DFT results

With PET-OMAD-S (machine-learned potential), we obtain for orthorhombic InGa<sub>3</sub>Al<sub>2</sub>N<sub>6</sub> in C222, #21 (under biaxial strain of -3% in the (001) plane) an average volume per atom of 11.4 Å³ per atom. Calculations on orthorhombic Hf<sub>3</sub>GeO in Cmcm, #63 with DFT (PBEsol) yield an E<sub>form</sub> of -1.48 eV/atom. With evGW0@r2SCAN, we obtain for orthorhombic S in Pnnm, #58 (under biaxial strain of -3% in the (001) plane) a calculated band gap of 3.56 eV. In the lab, unstrained S (Fddd) shows a band gap of 2.65 eV (298 K). Calculations on rhombohedral Nb<sub>2</sub>Co<sub>3</sub>Ag<sub>2</sub> in R3m, #160 with DFT (PBEsol) yield a total magnetic moment per atom of 0.37 μB per atom.